{"compound": "Al2In4N5P", "space_group": "P3m1", "system": "point defect C_N (site 5 of 5), 1 in 15", "method": "DFT (PBEsol)", "calculated gap between the highest occupied and lowest unoccupied levels [eV]": 0.000}
{"compound": "Pb8S3SeTe4", "space_group": "R-3m", "method": "DD-RSH-CAM+SOC", "calculated gap between the highest occupied and lowest unoccupied levels [eV]": 0.164}
{"compound": "gahnite (zinc aluminate)", "system": "point defect As_Zn, 1 in 4", "method": "DFT (PBEsol)", "calculated gap between the highest occupied and lowest unoccupied levels [eV]": 0.345}
{"compound": "MoWS2SeTe", "space_group": "P3m1", "method": "DFT-LDA", "calculated gap between the highest occupied and lowest unoccupied levels [eV]": 0.000}
{"compound": "CaNi4O8", "space_group": "R-3m", "method": "N12-SX", "calculated gap between the highest occupied and lowest unoccupied levels [eV]": 1.289, "highest spin moment of any atom [μB]": 1.664}
{"compound": "US2O9", "space_group": "P-1", "system": "N substituting for O (site 2 of 9), 2.78% N", "method": "HSE06 hybrid DFT", "calculated gap between the highest occupied and lowest unoccupied levels [eV]": 2.845, "net spin magnetic moment per cell [μB]": 1, "highest spin moment of any atom [μB]": 0.575}
{"compound": "TlSe-type GaInTe2", "system": "point defect Rh_Ga, 1 in 8", "method": "r2SCAN meta-GGA", "calculated gap between the highest occupied and lowest unoccupied levels [eV]": 0.000}
{"compound": "tiemannite (mercuric selenide)", "system": "point defect Pt_Hg, 1 in 16", "method": "HSE06 hybrid DFT", "remark": "doubtful: a hybrid seldom loses a moment, so this one has probably kept a false state from its start", "calculated gap between the highest occupied and lowest unoccupied levels [eV]": 0.000, "net spin magnetic moment per cell [μB]": 0.000, "highest spin moment of any atom [μB]": 0.000}